DFT results

compound & space group & case & method & result \\
\hline
MgGa$_2$GeN$_4$ & I-42m & temperature: 300 & Boltzmann equation in PET-MAD, on a structure that the potential relaxed and DFT didn't & mean lattice thermal conductivity at 300 K by the Boltzmann equation in a learned potential 86.82 W/(m K); lattice thermal conductivity in its best direction at 300 K by the Boltzmann equation in a learned potential 87.41 W/(m K); lattice thermal conductivity in its worst direction at 300 K by the Boltzmann equation in a learned potential 85.64 W/(m K); ratio of the best direction's lattice thermal conductivity to the worst's at 300 K by the Boltzmann equation in a learned potential 1.02; mean lattice thermal conductivity with one isotope of each element at 300 K by the Boltzmann equation in a learned potential 94.63 W/(m K); mean width of the phonons, as a share of their frequency, at 300 K by the Boltzmann equation in a learned potential 0.39 % \\
CdZnAs4 & F222 & - & HSE06 hybrid DFT & calculated least direct gap 1.63 eV; calculated band gap with spin-orbit coupling 1.13 eV \\
Mg$_5$Ga$_6$O$_{14}$ & P-1 & - & r2SCAN meta-GGA & magnetic moment 0.00 μB/atom \\
lutetium scandate (0001) & R-3 & - & r2SCAN meta-GGA & surface energy 1.71 J/m2 \\
AlCrV$_2$O$_8$ & C2/m & - & r2SCAN+U & volume 11.2 Å³/atom \\
copper(III) oxide & R-3c & - & r2SCAN+U & bulk modulus 204 GPa \\
AlBP2 & I-42d & - & DD-r2SCANH & calculated band gap 1.66 eV \\
Ni$_6$SiO$_8$ & Fm-3m & - & r2SCAN+U & bulk modulus 195 GPa \\
Lu2IBr5 & Cc & temperature: 300 & Boltzmann equation in PET-MAD, on a structure that the potential relaxed and DFT didn't & share of the lattice thermal conductivity that is tunnelling between modes at 300 K by the Boltzmann equation in a learned potential 13.71 %; share of the heat-carrying phonons' scattering that is by four-phonon collisions at 300 K by the Boltzmann equation in a learned potential 17.1 %; free path beyond which half of the heat is carried at 300 K by the Boltzmann equation in a learned potential 17.0 nm; lattice thermal conductivity along a at 300 K by the Boltzmann equation in a learned potential 0.42 W/(m K); lattice thermal conductivity along b at 300 K by the Boltzmann equation in a learned potential 0.66 W/(m K); lattice thermal conductivity along c at 300 K by the Boltzmann equation in a learned potential 0.93 W/(m K) \\
TiNb$_3$Zn & P4mm & - & r2SCAN meta-GGA & density 7.64 g/cm³; cohesive energy 5.16 eV/atom; states at Fermi level 1.021 per eV per atom \\
ScBeSi & I4$_1$md & - & phonons alone in r2SCAN, at 300 K & mean free path of electrons at 300 K in r2SCAN, with any correction for spin-orbit coupling 8.3 nm; phonon-limited resistivity at 300 K 17.03 μΩ cm \\
MgAuInS3 & R3m & - & r2SCAN meta-GGA & electronic permittivity by r2SCAN 5.51 \\
TlF-I & P4/nmm & - & HSE06 hybrid DFT & complexity factor of the holes in HSE06 19.6; hole mass in HSE06, in the lightest direction 1.48 mₑ; hole mass in HSE06, in the heaviest direction 3.21 mₑ; least vertical distance from the holes' band to the next, near its edge, in HSE06 0.26 eV; assured complexity factor of the holes in HSE06 19.6; assured density-of-states mass of the holes in HSE06 13.11 mₑ \\
ordered Sn$_{0.5}$Si$_{0.5}$Te & Cm & - & r2SCAN meta-GGA & shear modulus 24 GPa; Young's modulus 58 GPa \\
PrRe$_4$B$_4$ & P4$_2$/n & - & r2SCAN meta-GGA & formation energy -0.36 eV/atom \\
In$_4$TeSe$_2$ & Pnnm & temperature: 600, bands: hse06, carriers: electrons, doping: 19 & AMSET without the carriers' screening of phonons (r2SCAN's bands fitted to HSE06's, with spin-orbit coupling) & mobility of electrons at 600 K by AMSET 102 cm²/(V s); mobility of electrons at 600 K by AMSET along the second-best axis 99 cm²/(V s); share of polar phonons in the pure crystal's scattering of electrons at 600 K 97 %; rate at which polar phonons scatter electrons in the pure crystal at 600 K 91.5 per ps; mobility with 10¹⁹ electrons per cm³ at 600 K by AMSET 99 cm²/(V s); conductivity with 10¹⁹ electrons per cm³ at 600 K by AMSET 158 S/cm \\